Simulation summary

With DFT (PBEsol), we obtain for AlSb (F-43m) (in tension along [110], other stresses relaxed) (remark: the same calculation in r2SCAN missed its lab check) an ideal tensile strength (first peak of the true stress) of 8.47 GPa.